{"compound": "Lu₅Tl₃", "space_group": "P6₃/mcm", "method": "r2SCAN", "wavelength of the reflectance dip [nm]": 620, "R_min at the reflectivity dip [%]": 52}
{"compound": "Hf₄ZnGaC₂", "space_group": "P6̄m2", "method": "r2SCAN", "wavelength of the reflectance dip [nm]": 540, "R_min at the reflectivity dip [%]": 37}
{"compound": "Sc4Pd2PtAg", "space_group": "R-3m", "method": "r2SCAN", "wavelength of the reflectance dip [nm]": 440, "R_min at the reflectivity dip [%]": 24}
{"compound": "Y₆Mg₂₃Te", "space_group": "Fm3̄m", "method": "r2SCAN", "wavelength of the reflectance dip [nm]": 740, "R_min at the reflectivity dip [%]": 64}
{"compound": "Sc₄Pd₂AgAu", "space_group": "R3̄m", "method": "r2SCAN", "wavelength of the reflectance dip [nm]": 490, "R_min at the reflectivity dip [%]": 20}
{"compound": "YZnGa", "space_group": "Imm2", "method": "r2SCAN", "wavelength of the reflectance dip [nm]": 500, "R_min at the reflectivity dip [%]": 39}
{"compound": "ZrTi₂InN", "space_group": "P4/mmm", "method": "r2SCAN", "wavelength of the reflectance dip [nm]": 700, "R_min at the reflectivity dip [%]": 46}
{"compound": "MoSi2-type Hf2Cu", "space_group": "I4/mmm", "method": "r2SCAN", "wavelength of the reflectance dip [nm]": 620, "R_min at the reflectivity dip [%]": 50}